Simulation summary

According to r²SCAN, the (001) surface of ZnWO4 (P21/c) (ending in O over O and ZnW, from the bulk band edges) has an ionisation energy of 7.4 eV. At the r2SCAN+rVV10 level, IrGaS₃ (P2₁/m, No. 11) shows an exfoliation energy per unit area of 18.7 meV/Å^2, an E_exfol/atom of 41 meV/atom and a single-layer ionization energy (IE) of 5.75 eV.